Computed values

interstitially incorporated Al in amorphous GeS2, net charge +1, mean of per-cell minimum-energy sites by r²SCAN (remark: this method missed its lab check; a learned potential made the glass; the guest binds to a flaw of the glass in some cells) → nearest-neighbor distance of Al 2.21 Å